Tb3Mn2C6 [P63/m]; r²SCAN; C–C nearest-neighbor distance: 1.36 angstrom; nearest-neighbour bond length d(Mn–C): 1.82 angstrom; nearest-neighbour bond length d(Tb–C): 2.47 angstrom
Fe3Pd8 [C2/m, No. 12]; r²SCAN; Pd–Pd nearest-neighbor distance: 2.66 angstrom; nearest-neighbour bond length d(Fe–Pd): 2.67 angstrom